Computed values

[BEEF-vdW on rescaled rev-vdW-DF2 geometries] single Cl dopant replacing a host atom 2.3 Å under the Ru(10-11) surface (remark: the same calculation in rev-vdW-DF2 missed its lab check on pure metals): substitution energy (Cl taken from gaseous HCl minus ½ H2, Ru returned to solid Ru) = 4.68 eV, segregation energy (from the like site 4.4 Å deep, negative if this site is favored) = 0.18 eV